Simulation summary

Formula & Space group & Functional & Lowest optical-branch frequency at the BZ center (negative for an imaginary mode) [cm-1] \\
\hline
SiBiTe3 & #162 & LDA & 22.98 \\